First-principles data

Cr₃TiO₆ (R3, No. 146), applied [11̄00]–[0001] shear of +4.5% by LDA+U => density of electronic states g(E) within roughly 0.2 eV on either side of the Fermi level 0.450 states/eV per atom, spin polarisation near the Fermi level 5.65 %, highest spin moment of any atom 3.183 μB
α-germanium nitride, -2.4% (0001) biaxial strain by DFT (r2SCAN) => theoretical lowest direct bandgap 3.296 eV